DFT-HSE06 gives the V_Al–Zn_Al complex in α-Al2O3 (R-3c) (charge -1, spin 3/2, about C1 symmetry, nucleus: O with 4 Al at 1.86 to 2.07 Å, 4.86 Å from the atom with the most spin) (remark: the ground state is unsure) a ¹⁷O hyperfine coupling (A_xx + A_yy + A_zz)/3 of -11.6 MHz, an anisotropic part b of the ¹⁷O hyperfine interaction (A∥ = a_iso + 2b) of -8.22 MHz, a ¹⁷O C_Q of 3.42 MHz, an asymmetry of the EFG tensor of 0.71, a ∫(ρ↑ − ρ↓) dV over the atom's Voronoi cell of 0.141 electrons and an atomic s spin population ρ_s (PAW sphere) of 0.005 electrons. DFT-HSE06 predicts that the Na_Mg–N_O complex in MgO (charge +3, spin 1/2, about C1 symmetry, nucleus: O with 6 Mg at 1.88 to 2.21 Å, 3.13 Å from the atom with the most spin) has a ¹⁷O hyperfine coupling (A_xx + A_yy + A_zz)/3 of -1.10 MHz, an anisotropic part b of the ¹⁷O hyperfine interaction (A∥ = a_iso + 2b) of -1.04 MHz, a ¹⁷O C_Q of 0.76 MHz, an asymmetry of the EFG tensor of 0.55, a ∫(ρ↑ − ρ↓) dV over the atom's Voronoi cell of 0.004 electrons and a p-orbital spin population in the atom's PAW sphere of 0.004 electrons.